DFT results

* MoSeTe (space group P-3m1): HSE06@PBE calculated band gap E_g 0.90 eV
* C (space group Ia-3): PBE calculated band gap E_g 2.46 eV; vs experimental value: C (phase not stated): band gap 5.5 eV (293 K, insulating carbon)